First-principles data

Ni(tmeda)Cl2 adsorbed on Ni/Si-terminated NiSi(111) precovered with 2.6 H per nm², 1.54 nm² cell, tmeda: tetramethylethylenediamine by r2SCAN+rVV10//rev-vdW-DF2 (remark: the same calculation in rev-vdW-DF2 missed its lab check on clean surfaces; an adsorbed state may be short-lived; may be bound too weakly, as this method favours another spin) => Ead (negative = bound) -1.73 eV
RuCp2 adsorbed on Si(100)-(2×1), with one H on each dimer atom, intact molecule, surface coverage 0.85 nm^-2 by ωB97M-V//r2SCAN+rVV10 (remark: not checked against measurements) => energy of adsorption, negative when adsorption is favorable -0.64 eV
MgCp2 adsorbed on bare TiN(100), intact molecule, surface coverage 0.86 nm^-2 by r2SCAN+rVV10 (remark: this method missed its lab check; the program warned about an electronic state) => energy of adsorption, negative when adsorption is favorable -0.82 eV
NH2 precursor or reactant on an unpassivated β-Si3N4(0001) surface, intact molecule, surface coverage 0.67 nm^-2 by ωB97M-V//r2SCAN+rVV10 (remark: not checked against measurements; the surface is metastable, as it has a lower form) => energy of adsorption, negative when adsorption is favorable -3.32 eV
N2O adsorbed on the W(110) surface by rev-vdW-DF2 (remark: this method missed its lab check; some starts fell apart, so it may be short-lived) => Ead (negative = bound) -0.71 eV, formation energy relative to NH3(g), H2O(g) and H2(g) 3.67 eV
H2 bound to hydroxylated monoclinic HfO2(-111), areal OH densities: terminal 2.3/nm², bridging 2.3/nm², intact molecule, surface coverage 0.76 nm^-2 by ωB97M-V//r2SCAN+rVV10 (remark: not checked against measurements) => energy of adsorption, negative when adsorption is favorable -0.21 eV
atomic Cl adsorbed on α-cristobalite SiO2(101) with 4.9 Si-CH3 per nm², at an adsorbate coverage of 0.61 per square nanometre by RPBE-D3//r2SCAN+rVV10 (remark: not checked against measurements; at best metastable, as a reacted form is lower in r2SCAN+rVV10) => energy of adsorption, negative when adsorption is favorable -0.33 eV, adsorption energy per half Cl2 molecule consumed, free Cl2 as reference 0.96 eV
SiBr2 adsorbed on the Mo(111) surface by optB88-vdW//rev-vdW-DF2 (remark: the same calculation in rev-vdW-DF2 missed its lab check) => Ead (negative = bound) -3.70 eV, formation energy relative to HBr(g), SiH4(g) and H2(g) -3.97 eV
CH2CHCHCO adsorbed on the Ru(0001) surface by optB88-vdW//rev-vdW-DF2 (remark: the same calculation in rev-vdW-DF2 missed its lab check) => Ead (negative = bound) -3.17 eV, formation energy relative to CH4(g), H2O(g) and H2(g) 3.13 eV
SiCl4 on an otherwise clean Rh(111) surface, intact molecule, surface coverage 1.01 nm^-2 by r2SCAN+rVV10 (remark: this method missed its lab check; at best metastable, as a reacted form is lower in r2SCAN+rVV10) => energy of adsorption, negative when adsorption is favorable -0.77 eV
SiMe2(NMe2)2 adsorbed on hydroxylated rutile SnO2(110), with 4.7 terminal OH and 4.7 bridging OH per nm², intact molecule, surface coverage 0.78 nm^-2 by HSE06-D3//r2SCAN+rVV10 (remark: not checked against measurements; depends on the slab's thickness) => energy of adsorption, negative when adsorption is favorable -0.82 eV
Ti(CH3)Cl3 adsorbed on Si-terminated C54-TiSi2(111) by RPBE//rev-vdW-DF2 (remark: the same calculation in rev-vdW-DF2 missed its lab check; some starts fell apart, so it may be short-lived) => Ead (negative = bound) 0.09 eV, reaction energy to form it from solid titanium and gaseous CH4, HCl and H2 -2.73 eV
3-hexyne adsorbed on hydroxylated α-Al2O3(0001), with 15.3 bridging OH per nm², coverage 0.73 per nm², intact by rev-vdW-DF2//r2SCAN+rVV10 (remark: not checked against measurements) => energy of adsorption, negative when adsorption is favorable -0.68 eV
SiH2Cl2 adsorbed on bare wurtzite ZnO(10-10), coverage 0.75 per nm², intact by rev-vdW-DF2//r2SCAN+rVV10 (remark: not checked against measurements; partly dissociated, with a bond stretched by over 18%; a bond of the surface opens) => energy of adsorption, negative when adsorption is favorable -2.39 eV
adsorption structure of HfF4 on bare, non-hydroxylated α-MoO3(010), intact molecule, surface coverage 0.77 nm^-2 by r2SCAN+rVV10 (remark: not checked against measurements) => energy of adsorption, negative when adsorption is favorable -0.92 eV
MoO2Cl2 on an otherwise clean Al(111) surface, intact molecule, surface coverage 0.91 nm^-2 by rev-vdW-DF2 (remark: the same calculation in r2SCAN+rVV10 missed its lab check; partly dissociated, with a bond stretched by over 18%; at best metastable, as a reacted form is lower in r2SCAN+rVV10) => energy of adsorption, negative when adsorption is favorable -2.39 eV
HMe-amd adsorbed on Al-terminated θ-CuAl2(001), HMe-amd: N,N'-dimethylacetamidine by optB88-vdW//rev-vdW-DF2 (remark: the same calculation in rev-vdW-DF2 missed its lab check) => Ead (negative = bound) -2.24 eV, formation energy relative to CH4(g), NH3(g) and H2(g) 2.25 eV